{"compound": "bare Si(001)-(2×1) surface with rebonded SB steps", "system": "reaction GeH4(g) → GeH3* + H* (dissociative adsorption) at two neighbouring rebonded atoms at a step's foot (bare Si and bare Si), slab model with a 4.73 nm² lateral cell", "method": "r2SCAN+rVV10", "remark": "this method missed its lab check on barriers; a structure isn't fully relaxed; the steps were kept buckled, though a level form with spins is lower in some methods", "reverse barrier [eV]": 2.25}